- Ga<sub>4</sub>Co<sub>5</sub>Mg (110) (space group P4/mmm, No. 123), 8.1 Å thick: HSE06 net magnetic moment μ 0.78 μB/atom
- Co<sub>5</sub>BSi<sub>2</sub> (101) (space group I4/mcm, No. 140), 7.7 Å thick: r2SCAN net magnetic moment μ 0.69 μB/atom
- InCu<sub>2</sub>Mn (110) (space group Fm-3m, No. 225), 8.6 Å thick: PBEsol+SOC net magnetic moment μ 0.99 μB/atom
- LiTbSe2 (space group R-3m): HLE16 net magnetic moment μ 1.50 μB/atom
- RhCr<sub>5</sub> (space group P4/mmm, No. 123): PBEsol (remark: doubtful) net magnetic moment μ 0.31 μB/atom
- FeNi4Al (space group C2/m): r2SCAN net magnetic moment μ 0.71 μB/atom
- NiCo (space group R-3m, No. 166): PBEsol net magnetic moment μ 1.10 μB/atom [observed: Co0.5Ni0.5 (alloy, Fm-3m): saturation moment per atom 1.14 μB]
- EuHg3 (space group P63/mmc), (0001) surface, 5.0 Å film: HSE06 (remark: not the ground state; doubtful) net magnetic moment μ 1.86 μB/atom
- EuCl2 (space group Pnma): vdW-DF2 net magnetic moment μ 2.33 μB/atom
- Ni<sub>3</sub>Fe<sub>2</sub>Mn (010) (space group Amm2, No. 38), 5.2 Å thick: LDA net magnetic moment μ 1.85 μB/atom
- Au<sub>3</sub>Hf<sub>2</sub>, film with its surfaces parallel to the (110) planes, thickness ~7 Å, Cu replacing the outermost Au atoms: r2SCAN net magnetic moment μ 0.16 μB/atom
- Ir<sub>3</sub>Co<sub>3</sub>Cr<sub>2</sub> (space group Fmmm, No. 69): r2SCAN (remark: doubtful) net magnetic moment μ 0.11 μB/atom